Computed values

Q: What does HSE06 give for Si on N's site next to Ti on Si's site in β-Si3N4 (P63/m)?
A: The binding energy of the complex for p-type limit, E_F = E_v (energy cost of separating the pair) is 3.40 eV, the binding energy of the complex for E_F = E_v + E_g/2 (energy cost of separating the pair) is 0.66 eV and the binding energy of the complex for neutral pair from neutral constituents (energy cost of separating the pair) is 1.45 eV.